{"compound": "Ni3Al", "space_group": "Pm-3m", "system": "L12 structure, in tension along [111], other stresses relaxed", "method": "DFT (PBEsol)", "remark": "past the first instability in PBEsol", "stored elastic energy at 12.5% elongation [meV atom⁻¹]": 143.6, "stored elastic energy at 15% elongation [meV atom⁻¹]": 194.6, "stored elastic energy at 17.5% elongation [meV atom⁻¹]": 249.2, "stored elastic energy at 20% elongation [meV atom⁻¹]": 306.3, "stored elastic energy at 22.5% elongation [meV atom⁻¹]": 365.1, "stored elastic energy at 25% elongation [meV atom⁻¹]": 424.5}
{"compound": "molybdenum", "space_group": "Im3̄m", "system": "ordered substitutional alloy with La occupying 1/16 of the Mo sites, neutral Mo₁₅La supercell, space group Pm-3m, uniaxial tension along [100], transverse stresses relaxed", "method": "DFT (r2SCAN)", "stored elastic energy at 1% elongation [meV atom⁻¹]": 1.8, "stored elastic energy at 2.5% elongation [meV atom⁻¹]": 10.8, "stored elastic energy at 5% elongation [meV atom⁻¹]": 41.1, "stored elastic energy at 7.5% elongation [meV atom⁻¹]": 86.5, "stored elastic energy at 8.8% elongation [meV atom⁻¹]": 113.3, "stored elastic energy at 10% elongation [meV atom⁻¹]": 141.7}